Calculated properties

crystal & symmetry & method & ΔE$_f$ [eV atom⁻¹] \\
\hline
As3 B1 In6 P4 & R3m & PBEsol & -0.03 \\